Computed values

TASK run on V_Ge near the interface of HfO2-capped SiO2 on Si0.5Ge0.5(001) strained to Si, Si0.5Ge0.5 side of interface 1 (upper (001) face, against SiO2), 1.7 Å deep, coordinated by 4 Si (remark: one site in one model; a nearby site is lower; a lower state of another sort isn't counted; includes a wider rearrangement of the stack; not converged with the cell's size; the same calculation in HSE06 missed its lab check) finished: E(-1/-2) − EV, with EV of Si0.5Ge0.5 = 0.67 eV
HSE06 run on N on Si's site near the interface of pseudomorphic Si0.5Ge0.5 on Si(001), 3.1 Å deep in Si, measured from interface 1 (remark: one site in one model; this method missed its lab check) finished: E(0/-1) − EV, with EV of Si0.5Ge0.5 = 0.37 eV
HISS run on O interstitial near the interface of SiO2 and Si0.5Ge0.5(001) strained to Si, host a-SiO2, depth from interface 1: 0.3 Å, bonded neighbors: 2 Si at q = 0, 2 Si at q = -2 (remark: one site in one model; a metastable level in HSE06; its rebonding leaves an atom further out short of a bond; the same calculation in HSE06 missed its lab check) finished: E(-1/-2) − EV, with EV of Si0.5Ge0.5 = 0.97 eV